Relaxed structures from a DFT study of interstitial Li at the perfect screw dislocation in InP (F-43m)

They can include metastable forms and reference structures, such as a clean host or a free molecule. Learned potentials proposed many of the starting structures, and made any amorphous part.

The defect in the dipole's cell (In288LiP288, charge -1), relaxed in r2SCAN:
577
Lattice="22.1075 -20.4519 2.0873 21.4886 20.4519 -2.0897 0 0 16.707" pbc="T T T"
In 31.322 10.637 -1.019
P 14.4 9.725 -0.81
P 28.898 9.836 -0.798
In 14.394 7.171 -0.712
P 26.494 6.425 -0.606
P 21.65 9.806 -0.573
In 16.806 10.595 -0.641
In 24.058 10.68 -0.614
P 16.807 13.149 -0.61
In 26.461 14.115 -0.64
P 19.252 6.374 -0.548
In 21.658 7.249 -0.527
P 24.053 13.238 -0.541
In 19.208 14.027 -0.51
In 19.28 3.822 -0.389
P 19.19 16.58 -0.348
In 21.584 17.467 -0.322
In 35.168 0.338 0.042
In 42.365 0.419 0.025
P 21.496 20.013 -0.022
In 6.023 0.503 0.108
P 26.751 -3.801 0.4
In 14.697 -3.077 0.409
P 5.918 3.042 0.416
In 29.165 -2.917 0.479
In 37.416 3.765 0.474
P 12.346 -4.049 0.738
In 31.315 0.414 0.655
P 35.026 2.871 0.696
In 8.326 3.855 0.676
P 31.639 -7.199 0.845
In 12.284 -6.568 0.82
P 8.33 6.42 0.778
In 32.555 7.212 0.918
P 10.753 9.781 1.007
P 32.549 9.781 1.032
In 10.748 7.218 1.124
P 9.837 -7.253 1.186
In 34.046 -6.367 1.233
P 30.12 6.458 1.237
In 13.18 10.581 1.245
P 34.015 -3.797 1.308
In 30.137 3.906 1.285
In 27.691 10.707 1.314
P 13.232 2.889 1.374
P 15.62 6.332 1.41
P 27.696 13.27 1.411
P 11.15 -0.614 1.52
In 18.028 7.201 1.525
In 25.281 7.282 1.483
P 18.024 9.757 1.461
P 25.279 9.842 1.461
In 20.43 10.632 1.518
In 15.592 13.991 1.474
P 4.946 -3.779 1.643
In 7.343 -2.874 1.565
P 27.738 3.008 1.63
In 15.63 3.775 1.576
P 22.872 6.407 1.567
P 20.423 13.188 1.574
In 22.827 14.066 1.567
In 36.437 -3.049 1.653
P 20.489 2.965 1.73
In 22.889 3.851 1.721
P 22.797 16.619 1.745
In 13.46 0.381 2
In 20.579 0.42 2.046
In 27.701 0.442 1.97
P 18.19 -0.47 2.103
P 36.368 -0.509 2.11
P 25.322 -0.419 2.063
In 38.76 0.39 2.132
In 2.383 0.461 2.085
P 7.24 -0.353 2.172
P 20.808 -17.484 2.41
In 23.206 -16.596 2.415
P 23.098 -3.837 2.383
In 18.28 -3.019 2.378
In 25.502 -2.954 2.435
P 15.881 -3.897 2.523
P 38.668 2.932 2.521
In 4.718 3.882 2.522
P 23.184 -14.041 2.565
In 18.334 -13.255 2.611
In 25.591 -13.17 2.642
In 20.738 -9.822 2.613
P 20.728 -7.265 2.555
In 23.136 -6.39 2.56
P 15.927 -14.122 2.724
P 18.33 -10.695 2.67
P 25.594 -10.609 2.667
P 28.01 -7.169 2.713
In 15.891 -6.453 2.664
P 30.458 -3.731 2.691
In 11.038 -3.019 2.697
In 28.002 -9.728 2.807
P 9.553 3.125 2.836
In 13.483 -9.865 2.888
P 13.487 -7.308 2.923
In 30.433 -6.306 2.889
In 33.799 3.801 2.863
P 33.783 6.368 2.971
In 9.486 0.59 3.088
In 31.332 10.669 3.155
P 35.299 -7.322 3.294
In 8.628 -6.33 3.318
P 11.986 6.344 3.264
In 31.182 0.694 3.423
P 31.342 3.226 3.431
In 11.989 3.775 3.387
In 28.899 7.304 3.351
P 14.395 9.741 3.372
P 28.905 9.863 3.378
P 8.665 -3.755 3.517
In 32.852 -2.999 3.468
In 14.4 7.184 3.469
In 16.806 10.596 3.538
In 26.46 14.102 3.532
P 19.244 6.355 3.632
P 26.493 6.441 3.564
P 21.648 9.794 3.606
In 24.056 10.67 3.563
P 16.805 13.151 3.572
P 24.052 13.228 3.635
P 37.7 -3.911 3.709
P 16.853 2.918 3.716
In 26.509 3.883 3.694
In 21.652 7.236 3.651
In 19.208 14.028 3.67
In 40.09 -3.022 3.845
In 3.707 -2.945 3.779
P 24.106 3.009 3.822
In 19.263 3.798 3.795
P 19.187 16.582 3.838
In 21.581 17.472 3.862
P 21.777 -0.447 4.148
P 28.945 -0.348 4.117
In 16.896 0.381 4.133
In 24.145 0.462 4.121
P 14.456 -0.488 4.247
P 40.037 -0.474 4.154
P 3.539 -0.411 4.163
In 42.414 0.421 4.184
In 5.91 0.46 4.248
P 21.487 20.017 4.179
In 35.275 0.391 4.274
P 24.426 -17.446 4.485
In 19.582 -16.644 4.526
P 19.491 -3.875 4.476
In 21.888 -2.991 4.45
In 19.518 -6.428 4.641
P 26.738 -3.78 4.574
In 14.635 -3.034 4.586
P 5.944 3.021 4.595
P 19.559 -14.085 4.684
P 26.804 -14.016 4.737
In 21.964 -13.208 4.661
P 21.958 -10.649 4.704
In 24.368 -9.775 4.742
P 17.115 -7.3 4.738
P 24.36 -7.217 4.669
In 29.142 -2.875 4.66
P 32.956 -0.607 4.713
In 37.441 3.78 4.66
In 14.715 -13.274 4.846
In 17.121 -9.856 4.773
In 26.771 -6.337 4.767
In 29.212 -13.164 4.921
P 14.716 -10.72 4.935
P 29.212 -10.609 4.912
P 12.194 -3.777 4.888
P 35.041 2.902 4.868
In 8.326 3.966 4.898
P 31.641 -7.244 5.02
In 12.231 -6.371 4.989
P 8.316 6.497 4.969
In 31.635 -9.801 5.141
In 32.544 7.233 5.101
P 10.755 9.786 5.187
P 32.548 9.798 5.207
In 10.756 7.227 5.299
P 9.833 -7.213 5.366
In 34.09 -6.554 5.383
P 34.151 -4.034 5.436
P 30.101 6.513 5.44
In 13.183 10.575 5.447
In 30.073 3.972 5.531
In 27.682 10.706 5.493
P 13.213 2.827 5.588
P 15.611 6.311 5.59
P 18.022 9.751 5.638
P 25.275 9.835 5.64
P 27.679 13.262 5.594
In 7.367 -2.919 5.717
P 22.872 6.406 5.747
In 18.021 7.191 5.703
In 25.28 7.276 5.664
In 20.43 10.63 5.695
In 15.592 13.985 5.66
In 22.834 14.069 5.743
P 4.954 -3.796 5.815
In 36.503 -3.079 5.813
P 27.694 3.056 5.806
In 15.615 3.748 5.767
P 20.428 13.188 5.751
P 20.498 2.965 5.908
In 22.899 3.851 5.901
P 22.812 16.625 5.919
In 9.462 0.554 6.041
In 27.694 0.507 6.129
P 18.193 -0.479 6.207
P 36.559 -0.543 6.23
P 25.324 -0.401 6.236
In 20.577 0.418 6.201
P 7.122 -0.412 6.301
In 38.894 0.392 6.291
In 2.384 0.459 6.303
In 13.355 0.345 6.434
In 18.268 -3.023 6.541
P 20.812 -17.485 6.587
In 23.208 -16.602 6.589
P 23.1 -3.831 6.568
In 25.5 -2.938 6.618
P 23.186 -14.046 6.741
P 20.729 -7.261 6.74
In 23.137 -6.385 6.742
P 15.872 -3.907 6.657
P 38.687 2.923 6.696
In 4.715 3.879 6.675
In 18.338 -13.247 6.792
In 25.592 -13.173 6.821
P 25.584 -10.617 6.843
In 20.74 -9.818 6.794
In 15.892 -6.461 6.825
P 30.405 -3.806 6.827
P 15.931 -14.112 6.912
P 18.332 -10.688 6.855
P 27.988 -7.205 6.882
In 13.482 -9.858 7.027
In 27.997 -9.761 6.979
P 13.478 -7.3 7.021
P 32.95 -0.62 6.961
P 9.543 2.989 6.967
In 33.742 3.78 7.035
In 30.408 -6.364 7.055
In 11.043 -3.127 7.13
P 33.766 6.353 7.141
In 31.323 10.654 7.34
In 32.839 -3.147 7.4
P 11.971 6.342 7.439
P 35.297 -7.331 7.519
In 8.607 -6.349 7.51
P 31.307 3.076 7.54
In 11.941 3.777 7.54
In 28.878 7.335 7.547
P 11.151 -0.611 7.612
In 14.394 7.168 7.647
P 14.399 9.722 7.556
P 28.891 9.881 7.567
P 8.615 -3.791 7.731
In 16.806 10.592 7.716
In 24.062 10.679 7.742
In 26.464 14.111 7.717
P 19.255 6.374 7.81
P 26.486 6.443 7.754
In 21.662 7.248 7.831
P 21.653 9.805 7.785
P 16.806 13.146 7.753
P 24.055 13.237 7.817
In 19.208 14.024 7.846
P 37.693 -3.917 7.91
P 16.887 2.933 7.899
In 26.508 3.885 7.91
In 40.081 -3.026 8.032
In 3.722 -2.934 7.95
P 24.105 3.006 8.012
In 19.284 3.822 7.971
P 19.189 16.576 8.016
In 21.584 17.464 8.035
P 28.824 -0.439 8.232
In 35.143 0.325 8.204
In 31.128 0.617 8.247
P 3.628 -0.396 8.349
P 21.763 -0.434 8.336
In 17.102 0.405 8.308
In 24.157 0.457 8.315
P 21.495 20.009 8.345
P 14.77 -0.532 8.4
P 40.013 -0.485 8.38
In 42.385 0.418 8.386
In 6.026 0.502 8.465
In 21.879 -2.981 8.63
P 24.422 -17.444 8.666
In 19.592 -16.638 8.707
P 19.476 -3.865 8.652
P 26.726 -3.807 8.744
In 21.967 -13.21 8.836
P 24.354 -7.228 8.847
In 19.508 -6.421 8.82
In 14.701 -3.073 8.766
In 29.141 -2.943 8.832
P 5.92 3.041 8.773
In 37.397 3.737 8.82
P 19.563 -14.084 8.861
P 26.805 -14.016 8.916
P 21.958 -10.654 8.881
In 24.366 -9.783 8.921
P 17.1 -7.29 8.918
In 26.764 -6.358 8.941
In 14.695 -13.261 9.025
In 17.107 -9.851 8.953
P 34.991 2.826 9.003
In 8.328 3.854 9.031
In 29.208 -13.146 9.131
P 14.69 -10.694 9.11
P 29.212 -10.595 9.101
P 12.349 -4.043 9.093
P 8.331 6.42 9.134
P 31.633 -7.233 9.197
In 12.288 -6.561 9.177
In 31.641 -9.793 9.324
In 32.558 7.232 9.283
P 10.752 9.781 9.366
P 32.553 9.796 9.389
P 9.84 -7.239 9.542
In 34.05 -6.431 9.548
In 10.749 7.219 9.481
P 34.054 -3.87 9.561
P 30.115 6.511 9.6
In 13.173 10.601 9.604
P 13.231 2.892 9.73
In 30.137 3.975 9.681
In 27.69 10.716 9.69
P 15.618 6.338 9.771
In 25.281 7.288 9.848
P 18.022 9.761 9.82
P 25.279 9.847 9.822
P 27.697 13.277 9.775
In 15.576 14.011 9.822
In 7.344 -2.874 9.921
P 11.151 -0.611 9.874
In 15.629 3.78 9.934
P 22.875 6.409 9.928
In 18.028 7.204 9.881
In 20.429 10.635 9.874
P 20.42 13.19 9.933
In 22.824 14.066 9.924
P 4.947 -3.781 10.001
In 36.453 -3.028 9.975
P 27.753 3.027 9.979
P 20.496 2.966 10.091
In 22.897 3.853 10.086
P 22.794 16.618 10.104
P 36.286 -0.499 10.36
P 25.373 -0.406 10.427
In 13.459 0.385 10.355
In 20.589 0.422 10.422
In 38.698 0.372 10.446
In 2.382 0.458 10.445
In 27.764 0.467 10.366
P 18.198 -0.468 10.467
P 7.241 -0.353 10.53
P 23.108 -3.831 10.739
In 18.284 -3.017 10.738
P 20.809 -17.486 10.771
In 23.206 -16.598 10.773
In 25.516 -2.946 10.8
P 23.18 -14.044 10.922
P 20.73 -7.266 10.911
In 23.138 -6.385 10.918
P 15.885 -3.894 10.88
P 38.641 2.914 10.872
In 4.718 3.882 10.878
In 18.325 -13.266 10.965
In 25.587 -13.175 10.998
P 18.327 -10.703 11.025
P 25.585 -10.617 11.022
In 20.735 -9.825 10.968
In 15.895 -6.45 11.021
P 30.429 -3.786 10.998
In 31.426 0.584 11.015
P 15.915 -14.144 11.072
P 27.992 -7.19 11.062
In 11.039 -3.017 11.053
In 13.489 -9.858 11.246
In 27.993 -9.742 11.161
In 30.413 -6.339 11.235
P 9.554 3.128 11.192
In 33.782 3.767 11.214
P 13.491 -7.302 11.279
P 33.786 6.34 11.314
In 9.487 0.593 11.444
In 31.334 10.664 11.517
In 32.848 -3.028 11.632
P 11.985 6.351 11.621
P 35.279 -7.299 11.658
In 8.63 -6.327 11.677
P 31.358 3.074 11.712
In 11.989 3.781 11.743
In 28.91 7.291 11.738
P 14.385 9.763 11.733
P 28.909 9.852 11.749
In 14.396 7.202 11.825
P 8.666 -3.753 11.874
P 26.499 6.44 11.926
In 16.799 10.613 11.891
In 24.054 10.672 11.922
P 16.789 13.169 11.924
In 26.458 14.105 11.892
P 19.243 6.358 11.986
In 21.65 7.24 12.007
P 21.647 9.797 11.961
P 24.051 13.229 11.992
In 19.195 14.039 12.023
P 37.669 -3.889 12.062
In 3.704 -2.947 12.135
P 16.853 2.918 12.07
In 19.261 3.801 12.15
In 26.528 3.882 12.053
In 40.065 -3.016 12.196
P 24.124 3.005 12.182
P 19.166 16.593 12.192
In 21.565 17.474 12.215
P 29.178 -0.293 12.427
P 32.85 -0.718 12.548
P 39.982 -0.469 12.489
P 3.538 -0.413 12.521
P 21.82 -0.441 12.513
In 16.892 0.382 12.489
In 42.371 0.418 12.532
In 24.203 0.457 12.496
P 21.465 20.021 12.524
P 14.453 -0.488 12.602
In 35.13 0.298 12.599
In 5.908 0.461 12.604
P 24.427 -17.447 12.842
P 19.501 -3.874 12.832
In 21.901 -2.988 12.809
In 19.557 -16.654 12.879
P 26.783 -3.762 12.921
In 14.634 -3.034 12.941
P 19.55 -14.093 13.039
In 21.956 -13.21 13.016
P 24.37 -7.209 13.023
In 19.522 -6.428 12.996
In 29.201 -2.831 12.986
P 5.945 3.023 12.95
In 37.396 3.744 13.019
P 26.805 -14.015 13.091
P 21.958 -10.65 13.059
In 17.12 -9.862 13.128
In 24.369 -9.77 13.097
P 17.118 -7.304 13.093
In 26.784 -6.321 13.12
In 14.713 -13.29 13.2
P 12.194 -3.779 13.243
P 35.004 2.843 13.218
In 29.213 -13.159 13.276
P 14.716 -10.732 13.288
P 29.214 -10.605 13.265
In 12.232 -6.373 13.346
In 8.327 3.971 13.253
P 8.319 6.504 13.324
P 31.642 -7.228 13.372
In 31.635 -9.783 13.497
In 32.558 7.196 13.459
P 10.753 9.803 13.543
P 32.548 9.767 13.56
P 9.834 -7.218 13.724
In 34.08 -6.473 13.747
In 10.756 7.242 13.654
P 34.088 -3.955 13.763
P 30.136 6.4 13.784
In 13.172 10.617 13.805
P 13.212 2.828 13.94
In 30.143 3.83 13.899
P 15.609 6.314 13.938
In 27.682 10.7 13.855
In 25.28 7.272 14.021
P 18.019 9.757 13.986
P 25.274 9.832 13.996
In 20.426 10.635 14.046
P 27.678 13.256 13.951
In 15.577 14.008 14.015
In 7.366 -2.919 14.072
In 15.612 3.75 14.118
P 22.872 6.405 14.1
In 18.018 7.197 14.053
P 20.423 13.193 14.099
In 22.829 14.073 14.095
P 4.954 -3.794 14.171
In 36.449 -3.042 14.165
Li 31.413 0.441 14.193
P 27.72 3.036 14.159
In 22.901 3.85 14.25
P 20.499 2.965 14.258
P 22.807 16.629 14.267
In 9.461 0.556 14.395
In 20.581 0.417 14.546
In 27.843 0.491 14.468
P 18.196 -0.482 14.555
P 36.462 -0.514 14.61
P 25.438 -0.398 14.598
In 38.812 0.374 14.633
P 7.123 -0.412 14.655
In 2.368 0.46 14.652
In 13.35 0.345 14.786
P 20.798 -17.487 14.937
In 23.197 -16.603 14.94
P 23.125 -3.825 14.923
In 18.269 -3.026 14.892
P 15.872 -3.912 15.01
In 25.536 -2.941 14.968
In 4.713 3.883 15.026
P 23.184 -14.046 15.093
In 18.324 -13.261 15.147
In 20.738 -9.82 15.149
P 20.736 -7.261 15.094
In 23.145 -6.381 15.096
P 38.671 2.916 15.051
In 25.591 -13.168 15.173
P 18.329 -10.698 15.21
P 25.591 -10.61 15.195
P 28.007 -7.184 15.234
In 15.889 -6.467 15.178
P 30.447 -3.753 15.182
P 15.919 -14.138 15.267
In 28.004 -9.743 15.33
P 9.543 2.991 15.32
In 13.479 -9.873 15.381
P 13.477 -7.312 15.374
In 30.426 -6.31 15.402
In 33.717 3.702 15.411
In 11.041 -3.129 15.483
P 33.763 6.297 15.501
In 32.872 -2.981 15.782
P 33.017 -0.486 15.825
P 11.971 6.344 15.79
P 35.273 -7.282 15.89
In 8.606 -6.353 15.865
P 31.333 2.83 15.94
In 11.941 3.779 15.893
In 28.903 7.279 15.879
P 11.148 -0.613 15.965
P 8.614 -3.794 16.085
P 16.885 2.93 16.246
P 37.661 -3.895 16.264
In 3.718 -2.93 16.301
In 26.514 3.866 16.257
In 40.055 -3.017 16.39
P 24.106 3.001 16.357
In 24.171 0.451 16.634
P 14.766 -0.536 16.748
P 39.984 -0.473 16.723
P 3.623 -0.392 16.695
P 21.773 -0.436 16.673
P 28.969 -0.404 16.655
In 17.096 0.402 16.652
P 24.418 -17.443 17.015
P 19.479 -3.867 17.002
In 21.883 -2.983 16.975
In 19.573 -16.643 17.057
P 19.561 -14.087 17.214
In 21.965 -13.211 17.188
P 21.962 -10.654 17.234
P 24.365 -7.224 17.201
In 19.507 -6.424 17.17
P 26.808 -14.011 17.267
In 17.1 -9.859 17.305
In 24.37 -9.779 17.273
P 17.098 -7.296 17.271
In 26.777 -6.352 17.294
In 14.683 -13.283 17.379
In 29.209 -13.135 17.484
P 14.685 -10.711 17.464
P 29.217 -10.581 17.454
In 31.643 -9.765 17.678
